Simulation summary

Compound; Symmetry; System; Method; Remark; Result
Sr3La(CN2)2F5; Cm; -; DFT-r2SCAN; -; gravimetric heat capacity at constant volume (298 K) 0.513 kJ/(kg K)
K2CrCl5·H2O; Pnma; -; r2SCAN+U; -; "root mean square displacement (RMSD) of O along the crystallographic a axis at 298 K 0.144 Å; r.m.s. amplitude of vibration of oxygen parallel to the b axis at 298 K 0.153 Å; root mean square atomic displacement (O, ∥ c, 298 K) 0.172 Å; root mean square displacement (RMSD) of H along the crystallographic a axis at 298 K 0.211 Å; r.m.s. amplitude of vibration of hydrogen parallel to the b axis at 298 K 0.182 Å; root mean square atomic displacement (H, ∥ c, 298 K) 0.218 Å"
Rb2SnSi3O9; P6_3/m; at 300 K; DFT-r2SCAN; -; "cubic force at classical thermal amplitudes (% of harmonic) 14; percent of heat-carrying phonon scattering due to four-phonon processes 15; percentage contribution of tunneling to thermal conductivity 18"
Y3In3HfSe8; R-3m; -; r2SCAN+SOC; The undoped crystal's own electrons and holes change the coefficient by 10 μV/K or more up to 10¹⁸ per cm³ at 600 K and up to 10¹⁹ at 900 K, and the second set's often at heavier doping and lower temperature too. Those values hang on the gap, and on giving electrons and holes the same relaxation time. r2SCAN usually makes a gap too narrow. HSE06 gives these bands a gap of 0.60 eV; "undoped Seebeck coefficient at 300 K in the density-of-states scattering model 534 μV/K; undoped Seebeck coefficient at 600 K in the density-of-states scattering model 298 μV/K; undoped Seebeck coefficient at 900 K in the density-of-states scattering model 219 μV/K"
MgCd2O3; Cmc2_1; -; DFT-r2SCAN; -; "electronic part of the relative permittivity (εel) 4.28; ε_ionic 4.40; real part of the refractive index 2.07; birefringence Δn 0.020; below-gap reflectance 0.121; αel 10.9 Å³ per formula unit"
Ge3TeSe2; P2_1/m; -; HSE06+SOC; -; "largest principal value of the undoped σ/τ tensor at 300 K 0.00086 ×10¹⁸ per Ω m s; largest principal value of the undoped σ/τ tensor at 600 K 0.13 ×10¹⁸ per Ω m s; largest principal value of the undoped σ/τ tensor at 900 K 0.86 ×10¹⁸ per Ω m s; relaxation-time-normalized conductivity at 300 K (undoped, second-highest principal value) 0.00082 ×10¹⁸ per Ω m s; relaxation-time-normalized conductivity at 600 K (undoped, second-highest principal value) 0.12 ×10¹⁸ per Ω m s; relaxation-time-normalized conductivity at 900 K (undoped, second-highest principal value) 0.79 ×10¹⁸ per Ω m s"
ordered Ba0.5Sr0.5BiO3; P2_1; -; HSE06+SOC; -; "ni(600 K) 4.7e+15 per cm³; ni(900 K) 2.3e+17 per cm³"
CrVMoO7; P-1; -; r2SCAN+U; -; "root mean square displacement (RMSD) of Mo along the crystallographic a axis at 298 K 0.085 Å; r.m.s. amplitude of vibration of molybdenum parallel to the b axis at 298 K 0.095 Å; root mean square atomic displacement (Mo, ∥ c, 298 K) 0.071 Å; root mean square displacement (RMSD) of O along the crystallographic a axis at 298 K 0.117 Å; r.m.s. amplitude of vibration of oxygen parallel to the b axis at 298 K 0.117 Å; root mean square atomic displacement (O, ∥ c, 298 K) 0.114 Å"
Li2BeH4; P21/c; holes; r2SCAN+SOC; -; "peak thermoelectric power factor per relaxation time at 300 K 17 ×10¹⁰ W/(m K² s); peak thermoelectric power factor per relaxation time at 600 K 29 ×10¹⁰ W/(m K² s); peak thermoelectric power factor per relaxation time at 900 K 33 ×10¹⁰ W/(m K² s)"
AgScW2O8; C2/c; at 300 K; DFT-r2SCAN; -; "50% thermal conductivity accumulation frequency 53 cm-1; 90% thermal conductivity accumulation frequency 267 cm-1"
Rb2AgHg2Cl8; C2/m; -; r2SCAN+rVV10; -; "highest lattice vibrational frequency 347 cm-1; highest zone-center longitudinal optical phonon frequency 346 cm-1; average phonon frequency ⟨ω⟩ 126 cm-1; Debye temperature from the first moment of the phonon density of states 242 K; largest phonon band gap 42 cm-1; ZPE 23.4 meV atom⁻¹"
(O2)SnF5; C2; -; r2SCAN+rVV10; -; calculated bandgap energy 1.18 eV
Ag2Au3; I4/mmm; -; DFT-r2SCAN; -; "ħΩ_p 8.5 eV; root-mean-square Fermi velocity 1.36 ×10⁶ m/s; density of states at the Fermi level for both spins 0.26 per eV per atom; λe-ph 0.20; λtr 0.19; phonon energy at 50% of the integrated transport EPC strength λtr 9.3 meV"
Ti5Sn3; P6_3/mcm; at 600 K; DFT-r2SCAN; -; "median mean free path Λ of thermal energy carriers 10 nm; v_median of heat-carrying phonons 2.2 km/s; median lifetime of heat-carrying phonons 4.5 ps"
Cu2CdGeTeS3; Cm; -; DFT-HSE06; -; "electronic part of the relative permittivity (εel) 7.66; real part of the refractive index 2.77; birefringence Δn 0.125; below-gap reflectance 0.220; αel 28.7 Å³ per formula unit"
K3As; P63/mmc; holes; HSE06+SOC; The holes are so heavy that they may hop rather than move in bands, which the calculation assumes; "peak thermoelectric power factor per relaxation time at 300 K 27 ×10¹⁰ W/(m K² s); peak thermoelectric power factor per relaxation time at 600 K 27 ×10¹⁰ W/(m K² s); peak thermoelectric power factor per relaxation time at 900 K 26 ×10¹⁰ W/(m K² s)"